Computed values

Within r2SCAN+rVV10, initially bare W(110), after adsorbing 10.6 N per nm² (0.85 nm² cell) (remark: a rebuilt layer, which a real surface needn't reach; from a provisional projection) is found to have a N-W ICOHP (avg.), added N attached to 4 W of -4.62 eV and a mean N-W bond order (ICOBI) for added N bonded to 4 W of 0.62.